First-principles data

With r²SCAN+rVV10, we obtain for YAlO3(001) (Pnma) with a Sr2B2O5(001) (P21/c) overlayer a work of separation of 1.59 J/m², a shortest distance across of 2.24 Å and an interface dipole of -1.82 eV.

Calculations on Cmc21 Gd3GaO6(110) on P42/mnm TiO2(101) with r²SCAN+rVV10 yield a work of separation of 1.02 J/m², a shortest distance across of 1.94 Å and an interface dipole of -1.43 eV.

Calculations on ZnS(10-10) (P63mc) [4H polytype] with a K(111) (Im-3m) overlayer, coincidence cell 3 with r²SCAN+rVV10 (remark: this method failed a lab check: work of separation) yield a work of separation of 0.855 J/m².

Calculations on a MoSeTe/ZrSeS van der Waals heterostructure with HSE06 with r²SCAN's spin-orbit shift (remark: unreliable, as it has next to no gap) yield a calculated lower sheet's gap of 1.38 eV and a calculated upper sheet's gap of 1.59 eV.